DFT results

compound	space group	theory	conduction-band effective mass [m_e]
C20H17O2P	Cc	r²SCAN+rVV10	4.90
BiMg2Cs2P	P4mm	r²SCAN+rVV10	0.42
LiZnVO4	Imma	r²SCAN	5.90
Rb2NpI5Cl	I4mm	r²SCAN+rVV10	6.00
Bi4As2S3	P-3m1	HSE06 + SOC	0.22
K2Rb3IO6	C2/m	r²SCAN	0.49
MoMnSr2N4	Pmmn	r²SCAN	1.10
Bi2YLiCs2	Ibam	r²SCAN+rVV10	1.70
C20H26N4O6S2	P-1	r²SCAN+rVV10	1.30
AgNbBr6	R-3	r²SCAN+rVV10	1.40
NiTeS	Pmn2_1	r²SCAN	0.85
NaCr(SO4)2	C2/m	r²SCAN+U	13.00
Sr6ScGaB6O18	R-3	r²SCAN	45.00
C12H9ClN4O3	Cc	r²SCAN+rVV10	9.20
MnFr2Br6	Fm-3m	r²SCAN+U+rVV10	1.90
Ag3MnF7	Cm	r²SCAN+U	34.00